First-principles data

[r2SCAN+rVV10] CrSbS4 in C2/m: mean atoms-in-molecules (AIM) basin volume for Cr = 9.6 Å^3, mean atoms-in-molecules (AIM) basin volume for Sb = 14.8 Å^3, mean atoms-in-molecules (AIM) basin volume for S = 25.4 Å^3
[r2SCAN] calcium scandium germanide CaScGe2 in Amm2: absorption cross section per particle volume (C_abs/V) for a small sphere immersed in water, 400 to 700 nm = 11 μm²/μm³, absorption cross section per particle volume (C_abs/V) for a small sphere immersed in water, 700 to 1350 nm = 8.4 μm²/μm³